tetragonal Ti2PtAl (I4/mmm)
functional: GGA-PBE
density of states N(E) averaged over approximately E_F ± 0.2 eV: 1.189 states/eV per atom
mean Fermi velocity ⟨v_F⟩: 3.377 10⁵ m/s

tetragonal AlCu (P4/nmm)
functional: r²SCAN
density of states N(E) averaged over approximately E_F ± 0.2 eV: 0.229 states/eV per atom
mean Fermi velocity ⟨v_F⟩: 9.336 10⁵ m/s

cubic Mg3BPb (Pm-3m)
functional: LDA
density of states N(E) averaged over approximately E_F ± 0.2 eV: 0.502 states/eV per atom

Hf2TiC2N (P-3m1)
functional: PW91
density of states N(E) averaged over approximately E_F ± 0.2 eV: 0.184 states/eV per atom